SOGGA run on CuZn2Ga [P63/mmc] finished: volume per atom = 14.1 A^3/atom